DFT results

1. BaW6O18 [P6mm, hexagonal], (0001) biaxial strain, ε = -3%: GGA-PBEsol lattice parameter along the a axis 7.194 Å, lattice parameter c 7.646 Å, crystallographic density D_x 7.407 g cm⁻³, nearest-neighbor distance averaged over all atoms 1.925 Å, minimum first-shell distance around O 1.875 Å, longest O–neighbour distance in the first coordination sphere 1.923 Å
2. Sc2Fe7P4 [Pmn2_1, orthorhombic]: GGA-PBE heat of formation -0.7 eV atom⁻¹